Computed values

Task: estimate the DFT-r2SCAN result for interstitial O atom in the vicinity of the a-SiO₂/a-InGaZnO₄ interface (1.1 Å into the amorphous InGaZnO4 from interface 2, bonded to 3 In at charge +2, bonded to 1 Ga + 2 Zn at charge -2) (remark: one site in one model; a metastable level in HSE06; the glass itself may hold the carrier; the defect moves or rebonds away from this site; the same calculation in HSE06 missed its lab check).
Answer: transition level above valence band of amorphous InGaZnO4 (0/-1) 1.07 eV

Task: estimate the HISS result for near-interfacial V_O defect with one N atom added, a-Al₂O₃ on a-InGaZnO₄ (1.6 Å into the amorphous InGaZnO4 from interface 2) (remark: one site in one model; includes a wider rearrangement of the stack; an unsure charge correction; the same calculation in HSE06 missed its lab check).
Answer: transition level above valence band of amorphous InGaZnO4 (+4/+3) 1.44 eV, transition level above valence band of amorphous InGaZnO4 (+3/0) 2.20 eV and transition level above valence band of amorphous InGaZnO4 (+3/-1) 2.22 eV